DFT (PBEsol) run on magnesium-doped HfO2 in the polar Pca2_1 phase, Mg on 3.12% of cation sites with compensating V_O on 1.56% of O sites, (001) film at +1% biaxial strain, one quasi-random Hf31MgO63 cell, uniform polarization reversal with the polar and spacer layers swapping roles (remark: the same calculation in r2SCAN+rVV10 missed its lab check; real films switch at far lower fields) finished: intrinsic coercive field from max. dE/dP along the path, forward switching = 26.2 MV/cm, homogeneous-switching coercive field from the path's steepest slope, backward = 28.2 MV/cm
r2SCAN meta-GGA run on yttrium-doped HfO2 in the polar Pca2_1 phase, Y on 6.25% of cation sites with compensating V_O on 1.56% of O sites, stress-free, one quasi-random Hf30Y2O63 cell, uniform polarization reversal through the tetragonal structure (remark: the same calculation in r2SCAN+rVV10 missed its lab check; the tetragonal structure is distorted; real films switch at far lower fields) finished: intrinsic coercive field from max. dE/dP along the path, forward switching = 16.6 MV/cm, homogeneous-switching coercive field from the path's steepest slope, backward = 12.5 MV/cm
r2SCAN meta-GGA run on polar orthorhombic (Pca21) HfO2 with Ce on 3.12% of the cation sites, stress-free, one quasi-random Hf31CeO64 cell, uniform polarization reversal with oxygen crossing the cation planes, through Pbcm (remark: the same calculation in r2SCAN+rVV10 missed its lab check; real films switch at far lower fields) finished: intrinsic coercive field from max. dE/dP along the path, forward switching = 17.9 MV/cm, homogeneous-switching coercive field from the path's steepest slope, backward = 17.9 MV/cm
r²SCAN+rVV10 run on polar orthorhombic HfO2 containing Sn on 3.12% of cation sites and uncompensated V_O on 1.56% of O sites, stress-free, one quasi-random Hf31SnO63 cell, uniform polarization reversal with oxygen crossing the cation planes, through Pbcm (remark: this method missed its lab check; real films switch at far lower fields) finished: intrinsic coercive field from max. dE/dP along the path, forward switching = 16.1 MV/cm, homogeneous-switching coercive field from the path's steepest slope, backward = 16.1 MV/cm
DFT (PBEsol) run on barium-doped HfO2 in the polar Pca2_1 phase, Ba on 3.12% of cation sites with compensating V_O on 1.56% of O sites, stress-free, one quasi-random Hf31BaO63 cell, uniform polarization reversal with the polar and spacer layers swapping roles (remark: the same calculation in r2SCAN+rVV10 missed its lab check; another path to the same state is lower; real films switch at far lower fields) finished: intrinsic coercive field from max. dE/dP along the path, forward switching = 15.8 MV/cm, homogeneous-switching coercive field from the path's steepest slope, backward = 13.6 MV/cm
DFT-LDA run on w-ZnO:Cd with Cd at 4.17% of cation sites, stress-free, one quasi-random Zn46Cd2O48 cell, uniform polarization reversal through the layered hexagonal structure (remark: the same calculation in r2SCAN+rVV10 missed its lab check; real films switch at far lower fields) finished: intrinsic coercive field from max. dE/dP along the path, forward switching = 20.2 MV/cm, homogeneous-switching coercive field from the path's steepest slope, backward = 20.1 MV/cm
DFT (PBEsol) run on wz-GaN:Sr,Ti with 12.5% Sr and 12.5% Ti as percentages of all cation sites, stress-free, one quasi-random Ga36Sr6Ti6N48 cell, uniform polarization reversal through the layered hexagonal structure (remark: the same calculation in r2SCAN+rVV10 missed its lab check; real films switch at far lower fields) finished: intrinsic coercive field from max. dE/dP along the path, forward switching = 33.6 MV/cm, homogeneous-switching coercive field from the path's steepest slope, backward = 30.6 MV/cm
DFT (PBEsol) run on lutetium-doped HfO2 in the polar Pca2_1 phase, Lu on 6.25% of cation sites with compensating V_O on 1.56% of O sites, stress-free, one quasi-random Hf30Lu2O63 cell, uniform polarization reversal with oxygen crossing the cation planes, through Pbcm (remark: the same calculation in r2SCAN+rVV10 missed its lab check; real films switch at far lower fields) finished: intrinsic coercive field from max. dE/dP along the path, forward switching = 19.0 MV/cm, homogeneous-switching coercive field from the path's steepest slope, backward = 18.4 MV/cm
DFT-LDA run on wz-AlN:Mg,Ta with 16.7% Mg and 8.33% Ta as percentages of all cation sites, (0001) film at +2% biaxial strain, one quasi-random Al36Mg8Ta4N48 cell, uniform polarization reversal through the layered hexagonal structure (remark: the same calculation in r2SCAN+rVV10 missed its lab check; real films switch at far lower fields) finished: intrinsic coercive field from max. dE/dP along the path, forward switching = 17.0 MV/cm, homogeneous-switching coercive field from the path's steepest slope, backward = 15.4 MV/cm
r2SCAN meta-GGA run on wz-Al0.67Sc0.33N:Mg,Hf with 2.08% Mg and 2.08% Hf as percentages of all cation sites, stress-free, one quasi-random Al30Sc16HfMgN48 cell, uniform polarization reversal through the layered hexagonal structure (remark: the same calculation in r2SCAN+rVV10 missed its lab check; real films switch at far lower fields) finished: intrinsic coercive field from max. dE/dP along the path, forward switching = 12.2 MV/cm, homogeneous-switching coercive field from the path's steepest slope, backward = 11.3 MV/cm
DFT (PBEsol) run on polar orthorhombic ZrO2 containing Sn on 6.25% of cation sites and uncompensated V_O on 3.12% of O sites, stress-free, one quasi-random Zr30Sn2O62 cell, uniform polarization reversal with oxygen crossing the cation planes, through Pbcm (remark: the same calculation in r2SCAN+rVV10 missed its lab check; real films switch at far lower fields) finished: intrinsic coercive field from max. dE/dP along the path, forward switching = 12.5 MV/cm, homogeneous-switching coercive field from the path's steepest slope, backward = 12.6 MV/cm
DFT (PBEsol) run on wz-ZnO:Na,Sc with 4.17% Na and 4.17% Sc as percentages of all cation sites, stress-free, one quasi-random Zn44Na2Sc2O48 cell, uniform polarization reversal through the layered hexagonal structure (remark: the same calculation in r2SCAN+rVV10 missed its lab check; real films switch at far lower fields) finished: intrinsic coercive field from max. dE/dP along the path, forward switching = 15.0 MV/cm, homogeneous-switching coercive field from the path's steepest slope, backward = 14.3 MV/cm